Computed values

DFT (r2SCAN) predicts that In11Sn [P6/mmm, no. 191] has a computed energy band gap of 0.00 eV.
r²SCAN+U gives Mn2TiTcO6 [Pc] a computed energy band gap of 1.39 eV.
hybrid DFT (HSE06) gives LiAlW2N4 [Pnnm, no. 58] a computed energy band gap of 1.31 eV.
derived from G₀W₀@HSE06 predicts that Na6Cd2O2(O2)3 [R3m] has a G₀W₀ quasiparticle gap opening relative to HSE06 of 1.71 eV.
r²SCAN+rVV10 predicts that ScSbF6 [P1, no. 1] has a ρ of 3.74 g/cm³, a formation energy with respect to competing phases of 46 meV atom⁻¹ and a cohesive energy of 4.89 eV atom⁻¹.
r²SCAN+rVV10 predicts that Cu2SnPS4F [P-1, no. 2] has a magnetic moment per atom of 0.00 Bohr magnetons per atom.
r²SCAN+U+rVV10 gives PbScO(BO3) [Pnma, no. 62] a bulk modulus of 79 GPa.
DFT (r2SCAN) gives SrFeAsO [P21/m, no. 11] a volume per atom of 17.7 Å^3/atom.
DFT (r2SCAN) predicts that Y3MoN5 [I4/mcm, no. 140] has a magnetic moment per atom of 0.00 Bohr magnetons per atom.
DFT (r2SCAN) gives a LiInAlSi2N5(100) slab [P21, no. 4] a surface energy of 1.95 J/m².
r²SCAN+rVV10 predicts that ZnCrTiSe3S [P3m1, no. 156] (remark: the magnetic order is undecided) has a magnetic moment per atom of 0.29 Bohr magnetons per atom.
DFT (r2SCAN) gives Fe4Ge3 [P-3m1, no. 164] a heat of formation of -0.03 eV atom⁻¹.